Compound	Space group	System	Functional	Remark	Result	experiment
WP	P-6m2	neutral point defect V_W, 36-atom host supercell, W-rich regime	DFT-PBE	-	formation energy E_f 0.84 eV	-
SnPtS2Se2	C2/m	-	DFT-PBE	doubtful: it includes the strain energy of another functional's geometry	formation energy -0.32 eV atom⁻¹	-
In4Ga2As5Sb	P3m1	-	DFT-PBE	doubtful	stiffness matrix element C44 23.74 GPa; ν (Hill average) 0.312; Vickers hardness HV from an empirical formula 3.184 GPa	-
WMoS2Te2	P-6m2	biaxially strained by -1.6% in the ordered crystal's own (0001) plane	DFT-HSE06	-	calculated energy gap between occupied and unoccupied states 0.000 eV	-
TaNb2C3	P2/m	neutral C vacancy (site 3 of 4), 24-atom cell, from the pure elements	DFT-r2SCAN	-	formation energy E_f 0.68 eV	-
BN	Fmm2	sheet, 2-layer-thick film	HSE06@PBE	-	ionization energy 6.56 eV	-
ScAlN2	P4/mmm	-	PET-OMAD-S (machine-learned potential)	-	elastic Debye temperature θD 982.4 K	-
ScInY2O6	R3	point defect Zn_Y (site 2 of 2), x_Zn = 12.5%	DFT-PBEsol	-	net spin magnetization integrated over the cell 1 Bohr magnetons; maximum local spin moment 0.110 Bohr magnetons	-
ordered Mg0.5Zn0.5Se(10-10) surface	R-3m	thickness t = 4.4 Å	revPBE+D3(BJ)	-	ionization energy 4.28 eV	-
WMo2Si6(0 0 1) surface	C222	thickness t = 6.6 Å	DFT-HSE06	doubtful: the k-mesh, or the interpolation on it, may be too coarse	work function 4.32 eV	-
VN(1 1 0) surface	F-43m	thickness t = 10.8 Å	DFT (LDA)	-	surface energy σ 1.95 J/m²	-
In3AlP3Sb	Amm2	neutral point defect Al_Sb, periodic cell with 32 atoms	DFT-PBE	doubtful	net spin magnetization integrated over the cell 0.464 Bohr magnetons; maximum local spin moment 0.035 Bohr magnetons	-
ordered In0.5Ga0.5Te	R-3m	point defect Pd_In, on 1 of 7 sublattice sites	DFT-r2SCAN	-	cell length a 4.252 angstrom; c-axis lattice parameter 20.70 angstrom; average bond length at the dopant site (6 nearest neighbors) 2.856 angstrom; atomic volume change ΔΩ/Ω0 -2.980 %	-
Hf2RuNi	Fm-3m	-	DFT-PBE	-	mean density of states in a window of roughly ±0.2 eV centred on EF 0.780 states/eV per atom; mean carrier speed at the Fermi energy 3.894 10⁵ m/s; VRH shear modulus G 50.54 GPa; E_Hill 138.1 GPa; stiffness matrix element C11 216.5 GPa; stiffness matrix element C12 150.0 GPa	-
FeCoNi2	Pmm2	-	DFT-PBE	without LO-TO splitting	maximum zone-center phonon frequency (no LO-TO splitting) 277 1/cm	-
BiSbSeTe2	R3m	-	PET-OMat-S+D3(BJ) (machine-learned potential)	-	VRH shear modulus G 22.07 GPa; E_Hill 56.69 GPa; stiffness matrix element C11 82.06 GPa; stiffness matrix element C12 25.86 GPa; stiffness matrix element C13 33.04 GPa; stiffness matrix element C33 52.58 GPa	-
MgCd3O4	Amm2	-	SCAN	-	conduction-band effective mass 0.17 m_e	-
InRu	Pm-3m	-	DFT-PBEsol	doubtful	mean density of states in a window of roughly ±0.4 eV centred on EF 0.929 states/eV per atom	-
Hf6CN5	C2/m	-	PET-OMat-S (machine-learned potential)	-	softest optical mode frequency at q = 0 (negative if unstable) 103.6 1/cm	-
InGaPSb(11-20) surface	R3m	thickness t = 4.2 Å	PBE+D3	-	electron affinity 3.76 eV	-
TiVO4	Cmmm	(010) surface, 13.0 Å film	DFT-PBEsol	-	surface energy σ 0.40 J/m²	-
ScAl2N3	P63mc	-	DFT (LDA)	-	calculated maximum gap around the Fermi energy 3.112 eV; calculated energy gap between occupied and unoccupied states 3.112 eV	-
BaBrI	-	neutral Br vacancy in a sheet, 36-atom cell, from the pure elements	DFT-PBEsol	-	formation energy E_f 4.17 eV	-
L12 Pd3Fe	Pm-3m	-	LDA (VWN)	-	mean density of states in a window of roughly ±0.4 eV centred on EF 1.088 states/eV per atom; degree of spin polarisation around EF -44.80 %; maximum local spin moment 3.263 Bohr magnetons	ordered moment 2.73 μB (Cu3Au type, for Fe, 300 K, neutron diffraction and magnetization)
Na3ClI2(11-20) surface	P-3m1	thickness t = 8.8 Å	DFT-HSE06	-	calculated band gap 4.40 eV	-
InGaZnO4	R3m	point defect Hg_Ga, on 1 of 4 sublattice sites	DFT-PBEsol	-	maximum local spin moment 0.192 Bohr magnetons	-
Zr2As3Se	P4mm	point defect Br_Se, on 1 of 4 sublattice sites	SevenNet-0 (machine-learned potential)	-	substitutional energy 0.57 eV	-
Heusler FeCo2Ge(1 1 0) surface	-	thickness t = 6.0 Å	DFT-PBEsol	-	nearest-neighbor distance averaged over all atoms 2.392 angstrom; vertical distance between the film's topmost and bottommost nuclei 4.242 angstrom; closest atom–atom distance 2.345 angstrom	-
YNbO4(0 0 1) surface	P2/c	thickness t = 5.3 Å	DFT-PBEsol	-	surface energy σ 0.94 J/m²	-
ordered GaP0.5As0.5	Pm	point defect S_As (site 1 of 3), on 1 of 6 sublattice sites	DFT-r2SCAN	doubtful	substitutional energy 0.52 eV	-
ordered In0.25Ga0.75Se	P21/m	neutral point defect V_Ga (site 2 of 3), 32-atom supercell, elemental reference states	MACE-MPA-0+D3(BJ) (machine-learned potential)	-	formation energy E_f 2.61 eV	-
FeB-type TiSi(0 1 0) surface	Pnma	thickness t = 9.1 Å	DFT (LDA)	-	N(EF) 0.465 states/eV per atom	-